## reaction Al(CH3CH(CH2)CH3)(acac)* → Al(CH3CH(CH2)CH3)* + acac* on Al-terminated NiAl(100), acac: acetylacetonate
rev-vdW-DF2 results
Al-O distance in the transition state (breaking bond): 2.81 Å
magnitude of the transition state's imaginary frequency (rigid slab): 7 cm-1
zero-point correction to the forward barrier: 0.01 eV

## aqueous cleavage of the Si-O bond of Si(C6H5)(OH)2-OSiH3 (a cluster model of a low-k film or a silane's monolayer) by HF, 3 further explicit waters, etchant at 1 mol/L, associative path
ωB97M-V/SMD//B3LYP-D4 results
remark: this method missed its lab check
Gibbs energy of the reactant complex relative to the separated reactants (25 °C): 12.5 kJ/mol
Gibbs energy of the first transition state relative to the separated reactants (Si-F forms, 25 °C): 52.4 kJ/mol
Gibbs energy of the first intermediate relative to the separated reactants (adduct, 25 °C): 44.4 kJ/mol
Gibbs energy of the second intermediate relative to the separated reactants (adduct, 25 °C): 36.7 kJ/mol
Gibbs energy of the third transition state relative to the separated reactants (Si-O breaks, 25 °C): 39.1 kJ/mol
Gibbs energy of the product complex relative to the separated reactants (25 °C): 7.6 kJ/mol